Calculated properties

| crystal | system | functional | remark | result |
|---|---|---|---|---|
| elementary step CH₃OH* → CH₃* + OH* over Mo(110) in the presence of 1.8 preadsorbed CH₂CHCHCH₂ species per nm² | slab cell with a surface area of 1.12 nm² | harmonic transition-state theory on RPBE//rev-vdW-DF2 | the layer has a lower arrangement that the search missed | log10 k_fwd (s⁻¹) at 200 °C 4.3; log10 k_fwd (s⁻¹) at 300 °C 6.0; log10 k_fwd (s⁻¹) at 400 °C 7.2; log10 of the backward rate constant in site⁻¹ s⁻¹ at 300 °C and unit coverages -7.8 |
| bond cleavage in CH₃CH₂I* to yield C₂H₅* and I* on Ru(0001) with an acetylacetonate adlayer of 2.5 ligands nm⁻² | 1.59 nm² cell, acac: acetylacetonate | harmonic transition-state theory on RPBE//rev-vdW-DF2 | the reactant is unbound in this method, so this means little | log10 k_fwd (s⁻¹) at 200 °C 7.2; log10 k_fwd (s⁻¹) at 300 °C 8.2; log10 k_fwd (s⁻¹) at 400 °C 8.9 |
| reaction Si₂H₆* → SiH₃SiH₂* + H* on Ru/Si-terminated CsCl-type RuSi(110) with 6.2 CO per nm² preadsorbed | slab cell with a surface area of 0.97 nm² | harmonic transition-state theory on RPBE//rev-vdW-DF2 | an adsorbate has partly split; an adsorbed state may be short-lived; it may split as it lands; the saddle has no imaginary mode on a rigid slab; the reactant is unbound in this method, so this means little | log10 k_fwd (s⁻¹) at 200 °C 13.0; log10 k_fwd (s⁻¹) at 300 °C 13.1; log10 k_fwd (s⁻¹) at 400 °C 13.1 |
| Co(CO)₄* → Co(CO)₃* + CO* on Co/Si-terminated CoSi(100) with 13.7 Si/nm² preadsorbed | slab cell with a surface area of 1.17 nm² | harmonic transition-state theory on rev-vdW-DF2 | this method missed its lab check on clean surfaces' barriers; the surface itself rearranges; the saddle has no imaginary mode on a rigid slab; may be too fast, as any rise to the separated fragments isn't counted | log10 k_fwd (s⁻¹) at 200 °C 10.0; log10 k_fwd (s⁻¹) at 300 °C 10.4; log10 k_fwd (s⁻¹) at 400 °C 10.8 |